Simulation summary

At the harmonic transition-state theory on RPBE//rev-vdW-DF2 level, the reaction ScCp2Cl* → Sc(cyclo[CCHCHCHCH])CpCl* + H* on Al/Sc-terminated Al3Sc(111) precovered with 10.3 Sc per nm² (supercell area of 2.03 nm²) (remark: the surface itself rearranges; may be too fast, as any rise to the separated fragments isn't counted) shows a log10 of the reactive sticking coefficient at 300 °C of 0.0.

At the harmonic transition-state theory on optB88-vdW//rev-vdW-DF2 level, the reaction Cu(hfac)(cod)* → Cu(hfac)* + cod* on Al-terminated θ-CuAl2(001) precovered with 1.6 hfac per nm² (1.83 nm² cell, cod: 1,5-cyclooctadiene, hfac: hexafluoroacetylacetonate) (remark: the same calculation in rev-vdW-DF2 missed its lab check on clean surfaces' barriers; the barrier may be far too high, as the path may not begin at the reactant's lowest pose; the surface itself rearranges; the layer rearranges into a higher form than its reference, and a lower one may exist; may be too fast, as any rise to the separated fragments isn't counted; further bonds break past the saddle) shows a log₁₀ of the reaction probability per gas-surface collision at 300 °C, without blocking by the layer of 0.0.

According to harmonic transition-state theory on RPBE//rev-vdW-DF2, SiH$_3$CH$_3$* → CH$_3$* + SiH$_3$* over CsCl-type RuSi(110) terminated by Ru and Si, Si precoverage 14.4 nm⁻² (supercell area of 0.97 nm²) has a log10 of the reactive sticking coefficient at 300 °C of -24.0.

At the harmonic transition-state theory on r²SCAN+rVV10//rev-vdW-DF2 level, the reaction MoCp(CO)2(NO)* → MoCp(CO)2* + NO* on Mo(321) precovered with 1.8 (Cp) per nm² (1.67 nm² cell) (remark: the same calculation in rev-vdW-DF2 missed its lab check on clean surfaces' barriers; the saddle has no imaginary mode on a rigid slab; may be too fast, as any rise to the separated fragments isn't counted) shows a log₁₀ of the reaction probability per gas-surface collision at 300 °C, without blocking by the layer of 0.0.

At the harmonic transition-state theory on RPBE//rev-vdW-DF2 level, the elementary step AlH(CH$_3$)$_2$* → Al(CH$_3$)$_2$* + H* on the Cp-precovered (3.1 per nm²) Al-terminated RuAl(100) surface (supercell area of 1.61 nm²) (remark: any barrier to entering the layer is left out) shows a log₁₀ of the reaction probability per gas-surface collision at 300 °C, without blocking by the layer of -15.8.

At the harmonic transition-state theory on RPBE//rev-vdW-DF2 level, the dissociation of adsorbed CH$_3$CH$_2$I into adsorbed CH$_2$CH$_2$I and H on Rh(111) with 1.9 preadsorbed Cp ligands per nm² (supercell area of 1.57 nm²) (remark: any barrier to entering the layer is left out; only an estimate, as no saddle converged; further bonds break past the saddle) shows a log₁₀ of the reaction probability per gas-surface collision at 300 °C, without blocking by the layer of -13.6.

At the harmonic transition-state theory on rev-vdW-DF2 level, the reaction Pt(CH3)3(Cp)* → Pt(CH3)2(Cp)* + CH3* on Si-terminated PtSi(011) (axes b < a < c) precovered with 2.5 H per nm² (supercell area of 1.58 nm²) (remark: this method missed its lab check on clean surfaces' barriers; any barrier to entering the layer is left out; only an estimate, as no saddle converged; may be too fast, as any rise to the separated fragments isn't counted) shows a log₁₀ of the reaction probability per gas-surface collision at 300 °C, without blocking by the layer of -2.5.

At the harmonic transition-state theory on rev-vdW-DF2 level, the reaction RhCl₃* → RhCl₂* + Cl* on Si-terminated MnP-type RhSi(011) (axes b < a < c) precovered with 8.2 I per nm² (A = 1.58 nm²) (remark: this method missed its lab check on clean surfaces' barriers; the saddle has no imaginary mode on a rigid slab; may be too fast, as any rise to the separated fragments isn't counted) shows a log₁₀ of the reaction probability per gas-surface collision at 300 °C, without blocking by the layer of 0.0.